Calculated properties

We ran r²SCAN on NbCo6Al5 (space group Cmmm, #65) and found that its bulk modulus is 179 GPa.